Relaxed structures from a DFT study of the reaction O-H* + Al(acac)3 → O-Al(acac)2* + Hacac (first ligand exchange) on α-cristobalite SiO2(101) with 4.9 single silanols per nm²

They can include metastable forms, forms that only their symmetry keeps from distorting, and reference structures, such as a clean host or a free molecule. Many lattices were held, and may come from another functional. Learned potentials proposed many of the starting structures, and made any amorphous part.

A slab (1 Al, 15 C, 37 H, 70 O and 32 Si atoms), relaxed in r2SCAN+rVV10 with the first 40 atoms held:
155
Lattice="12.8567 0 0 -2.0524 12.6918 0 0 0 27.5" pbc="T T F"
H 7.08 2.814 6
H 3.353 5.987 6
H -0.375 9.16 6
H 8.755 12.333 6
H 1.73 0.184 6.474
H 10.859 3.357 6.474
H 7.132 6.53 6.474
H 3.405 9.703 6.474
O 5.86 1.102 7.332
O 2.133 4.275 7.332
O 11.262 7.448 7.332
O 7.535 10.621 7.332
Si 6.589 2.542 7.355
Si 2.862 5.715 7.355
Si -0.866 8.888 7.355
Si 8.264 12.061 7.355
Si 2.254 0.294 7.843
O 9.266 0.518 7.774
Si 11.383 3.467 7.843
O 5.539 3.691 7.774
Si 7.656 6.64 7.843
O 1.812 6.864 7.774
Si 3.929 9.813 7.843
O 10.942 10.037 7.774
O 0 2.816 7.898
O 9.129 5.989 7.898
O 5.402 9.162 7.898
O 1.675 12.335 7.898
Si 5.232 0.017 8.345
O 2.383 1.84 8.29
Si 1.505 3.19 8.345
O 11.512 5.013 8.29
Si 10.634 6.363 8.345
O 7.785 8.186 8.29
Si 6.907 9.536 8.345
O 4.058 11.358 8.29
O 7.806 2.577 8.414
O 4.078 5.75 8.414
O 0.351 8.923 8.414
O 9.48 12.096 8.414
Si 9.107 1.718 8.853
O 10.407 2.677 8.867
Si 5.376 4.893 8.853
O 6.681 5.847 8.868
Si 1.649 8.066 8.855
O 2.957 9.015 8.866
Si 10.782 11.24 8.852
O -0.774 12.197 8.865
O 5.234 0.648 9.83
O 1.559 3.86 9.804
O 10.636 6.983 9.839
O 6.934 10.167 9.829
O 8.931 1.132 10.351
O 5.17 4.325 10.355
O 1.428 7.507 10.353
O 10.597 10.673 10.353
O 0.098 2.157 11.154
Si 0.862 3.586 11.222
Si 4.595 0.393 11.291
O 9.15 5.366 11.289
Si 9.974 6.762 11.292
O 5.442 8.54 11.261
Si 6.265 9.94 11.274
O 1.795 11.654 11.298
O -0.188 4.771 11.532
O 3.571 1.602 11.635
O 8.992 7.997 11.637
O 5.267 11.165 11.602
Si 9.419 1.359 11.88
Si 5.64 4.523 11.891
Si 1.909 7.685 11.891
Si -1.747 10.886 11.878
O 10.903 0.774 12.135
O 7.102 3.889 12.131
O 3.384 7.041 12.069
O -0.296 10.242 12.116
O 9.507 2.93 12.238
Si 12.459 1.146 12.325
O 5.761 6.088 12.29
O 2.047 9.227 12.337
O -1.627 12.456 12.252
O 5.793 0.47 12.381
O 2.007 3.615 12.361
Si 8.642 4.286 12.391
O 11.137 6.729 12.42
Si 4.915 7.462 12.353
O 7.42 9.934 12.405
Si 1.245 10.644 12.467
Si -0.392 5.854 12.72
Si 3.316 2.746 12.752
O 0.866 6.863 12.821
Si 8.78 9.135 12.776
O 10.03 10.152 12.838
Si 5.049 12.289 12.753
O 8.398 0.562 12.851
O 4.587 3.75 12.852
O -0.137 1.896 13.758
O 8.799 4.891 13.893
O 5.179 8.059 13.851
O 1.492 11.329 13.871
H 4.984 8.992 14.005
H 0.763 1.787 14.113
H -0.443 4.106 14.107
O -0.669 5.048 14.113
O 2.922 2.101 14.188
H 9.704 5.058 14.187
O 4.813 11.556 14.19
O 8.637 8.482 14.258
H 7.853 7.933 14.381
H 3.876 11.465 14.428
H 3.402 1.322 14.531
H 9.522 12.438 14.997
H 4.199 5.745 15.127
H 10.852 7.52 15.201
O 2.31 7.544 15.39
H 1.9 8.447 15.428
H -0.284 7.13 15.505
O 0.413 9.506 15.55
Al 1.179 11.226 15.624
O -0.508 12.061 15.611
O 4.116 0.208 15.837
C -1.133 7.73 15.827
C -0.809 9.186 15.786
O 2.813 10.186 15.845
C -1.632 11.503 15.86
C 11.042 10.124 15.997
C 10.026 12.393 15.969
H 5.903 2.058 16.085
H 4.359 2.887 16.057
C 3.885 6.014 16.141
C 3.383 7.412 16.122
H 12.371 0.716 16.236
H 10.037 9.754 16.151
H 3.073 5.334 16.413
C 4.992 2.233 16.665
C 3.702 9.801 16.663
H 5.03 11.439 16.693
H 9.307 11.996 16.688
H 4.728 5.891 16.818
H 11.457 7.442 16.85
C 4.014 8.435 16.809
C 4.284 0.935 16.882
H 4.861 8.166 17.426
C 4.48 10.829 17.418
O 1.02 11.115 17.536
H 5.237 2.732 17.603
H 3.792 11.499 17.941
H 5.178 10.385 18.127
C 3.847 0.564 18.153
C 1.2 12.012 18.414
H 4.003 1.251 18.975
H -0.296 11.408 19.79
C 0.768 11.661 19.806
H 1.3 10.763 20.133
H 0.942 12.468 20.517

A slab (16 H, 64 O and 32 Si atoms), relaxed in r2SCAN+rVV10 with the first 40 atoms held:
112
Lattice="12.8567 0 0 -2.0524 12.6918 0 0 0 27.5" pbc="T T F"
H 7.08 2.814 6
H 3.353 5.987 6
H -0.375 9.16 6
H 8.755 12.333 6
H 1.73 0.184 6.474
H 10.859 3.357 6.474
H 7.132 6.53 6.474
H 3.405 9.703 6.474
O 5.86 1.102 7.332
O 2.133 4.275 7.332
O 11.262 7.448 7.332
O 7.535 10.621 7.332
Si 6.589 2.542 7.355
Si 2.862 5.715 7.355
Si -0.866 8.888 7.355
Si 8.264 12.061 7.355
Si 2.254 0.294 7.843
O 9.266 0.518 7.774
Si 11.383 3.467 7.843
O 5.539 3.691 7.774
Si 7.656 6.64 7.843
O 1.812 6.864 7.774
Si 3.929 9.813 7.843
O 10.942 10.037 7.774
O 0 2.816 7.898
O 9.129 5.989 7.898
O 5.402 9.162 7.898
O 1.675 12.335 7.898
Si 5.232 0.017 8.345
O 2.383 1.84 8.29
Si 1.505 3.19 8.345
O 11.512 5.013 8.29
Si 10.634 6.363 8.345
O 7.785 8.186 8.29
Si 6.907 9.536 8.345
O 4.058 11.358 8.29
O 7.806 2.577 8.414
O 4.078 5.75 8.414
O 0.351 8.923 8.414
O 9.48 12.096 8.414
Si 10.779 11.239 8.847
Si 9.107 1.718 8.854
O 10.409 2.674 8.866
Si 5.377 4.893 8.855
O 6.681 5.847 8.867
Si 1.649 8.065 8.852
O 2.953 9.02 8.868
O -0.771 12.191 8.867
O 5.255 0.634 9.838
O 1.545 3.843 9.817
O 10.641 7.002 9.827
O 6.943 10.163 9.829
O 1.429 7.495 10.348
O 10.568 10.666 10.341
O 8.929 1.135 10.351
O 5.176 4.326 10.355
O 0.117 2.148 11.207
Si 4.622 0.406 11.299
Si 0.873 3.579 11.253
O 9.209 5.355 11.282
Si 9.994 6.771 11.287
O 5.452 8.54 11.271
Si 6.284 9.932 11.278
O 1.795 11.673 11.322
O 3.6 1.609 11.633
O -0.164 4.766 11.593
O 8.99 7.986 11.637
O 5.288 11.166 11.591
Si 9.429 1.358 11.878
Si 5.671 4.531 11.886
Si 1.933 7.658 11.877
Si 11.074 10.867 11.862
O 10.906 0.748 12.11
O 7.137 3.897 12.095
O 3.409 7.039 12.051
O -0.319 10.206 12.054
O 9.531 2.924 12.241
O -1.617 12.43 12.244
O 5.787 6.094 12.281
O 2.051 9.218 12.305
O 5.788 0.43 12.422
Si 12.453 1.117 12.352
O 2.031 3.603 12.384
Si 8.675 4.289 12.388
O 11.181 6.78 12.386
Si 4.937 7.462 12.374
O 7.433 9.926 12.411
Si 1.211 10.595 12.371
Si -0.383 5.884 12.75
O 8.398 0.568 12.844
Si 3.355 2.755 12.754
O 4.625 3.746 12.844
O 0.905 6.865 12.841
Si 8.78 9.107 12.797
O 10.036 10.127 12.844
Si 5.076 12.268 12.758
O -0.177 1.813 13.811
O 1.402 11.29 13.848
O 8.807 4.909 13.879
O 5.164 8.056 13.869
H 5.047 9.001 14.026
H 0.736 1.807 14.135
O 2.984 2.059 14.184
H 9.694 5.091 14.215
O -0.717 5.155 14.164
O 4.862 11.492 14.177
H -0.447 4.234 14.261
O 8.664 8.459 14.27
H 3.464 1.258 14.418
H 7.915 7.879 14.444
H 3.968 11.536 14.53
H 0.935 10.864 14.573

A slab (1 Al, 10 C, 29 H, 68 O and 32 Si atoms), relaxed in r2SCAN+rVV10 with the first 40 atoms held:
140
Lattice="12.8567 0 0 -2.0524 12.6918 0 0 0 27.5" pbc="T T F"
H 7.08 2.814 6
H 3.353 5.987 6
H -0.375 9.16 6
H 8.755 12.333 6
H 1.73 0.184 6.474
H 10.859 3.357 6.474
H 7.132 6.53 6.474
H 3.405 9.703 6.474
O 5.86 1.102 7.332
O 2.133 4.275 7.332
O 11.262 7.448 7.332
O 7.535 10.621 7.332
Si 6.589 2.542 7.355
Si 2.862 5.715 7.355
Si -0.866 8.888 7.355
Si 8.264 12.061 7.355
Si 2.254 0.294 7.843
O 9.266 0.518 7.774
Si 11.383 3.467 7.843
O 5.539 3.691 7.774
Si 7.656 6.64 7.843
O 1.812 6.864 7.774
Si 3.929 9.813 7.843
O 10.942 10.037 7.774
O 0 2.816 7.898
O 9.129 5.989 7.898
O 5.402 9.162 7.898
O 1.675 12.335 7.898
Si 5.232 0.017 8.345
O 2.383 1.84 8.29
Si 1.505 3.19 8.345
O 11.512 5.013 8.29
Si 10.634 6.363 8.345
O 7.785 8.186 8.29
Si 6.907 9.536 8.345
O 4.058 11.358 8.29
O 7.806 2.577 8.414
O 4.078 5.75 8.414
O 0.351 8.923 8.414
O 9.48 12.096 8.414
Si 9.107 1.718 8.857
O 10.408 2.676 8.867
Si 5.376 4.893 8.856
O 6.681 5.847 8.867
Si 1.649 8.064 8.851
O 2.955 9.017 8.867
Si 10.785 11.24 8.853
O -0.774 12.2 8.865
O 5.214 0.671 9.822
O 1.535 3.869 9.799
O 10.623 6.996 9.833
O 6.952 10.159 9.827
O 1.427 7.479 10.339
O 8.936 1.138 10.36
O 5.177 4.337 10.363
O 10.626 10.669 10.358
O 0.083 2.189 11.19
Si 0.846 3.62 11.225
Si 4.577 0.438 11.286
O 9.164 5.379 11.307
Si 9.966 6.787 11.291
O 5.438 8.563 11.287
Si 6.267 9.956 11.266
O 1.769 11.699 11.293
O -0.198 4.808 11.544
O 5.277 11.204 11.526
O 8.974 8.014 11.64
O 3.558 1.637 11.659
Si 9.411 1.365 11.896
Si 5.642 4.547 11.902
Si 1.924 7.682 11.867
Si -1.745 10.902 11.889
O 3.393 7.045 12.065
O 10.895 0.788 12.166
O 7.104 3.911 12.15
O 2.069 9.242 12.243
O -0.289 10.278 12.182
O -1.632 12.476 12.244
O 9.493 2.935 12.251
O 2.004 3.674 12.344
O 5.771 6.112 12.294
O 5.791 0.496 12.36
Si 12.451 1.164 12.352
Si 8.646 4.302 12.409
O 11.148 6.79 12.4
Si 4.916 7.478 12.38
O 7.416 9.972 12.403
Si 1.275 10.643 12.435
Si -0.393 5.904 12.723
Si 5.037 12.288 12.707
Si 3.297 2.796 12.768
O 0.879 6.897 12.828
Si 8.767 9.158 12.778
O 10.034 10.157 12.839
O 8.38 0.562 12.861
O 4.592 3.768 12.86
O -0.126 1.88 13.796
O 8.813 4.906 13.908
O 5.156 8.08 13.876
O 1.635 11.27 13.857
H 4.983 9.02 14.015
H 0.812 1.896 14.07
O -0.706 5.137 14.128
O 4.725 11.48 14.094
O 2.836 2.187 14.194
H -0.43 4.212 14.184
H 9.717 5.089 14.195
H 3.763 11.372 14.198
O 8.625 8.52 14.264
H 7.843 7.973 14.405
H 11.321 7.907 14.572
H 3.363 1.521 14.692
H 6.044 2.18 14.875
C -1.239 8.04 15.618
O 0.409 9.724 15.635
Al 1.247 11.376 15.555
O 4.163 0.394 15.65
H 12.295 0.794 15.804
H -0.406 7.37 15.825
C -0.827 9.459 15.794
C 5.743 2.128 15.929
H 4.932 2.85 16.055
C 11.075 10.442 16.103
O -0.248 12.243 16.085
C 5.257 0.748 16.219
H 10.743 7.79 16.219
H 10.042 10.139 16.216
C -1.449 11.776 16.254
H 6.594 2.405 16.548
C 12.433 0.095 16.634
O 2.521 10.714 16.668
H 9.425 12.322 16.875
C 3.935 12.571 17.032
C 3.575 11.237 17.19
H 4.796 9.517 17.281
H 6.909 0.23 17.475
H -0.063 0.676 17.487
C 4.432 10.292 17.963
H 5.279 10.789 18.433
H 3.826 9.785 18.719
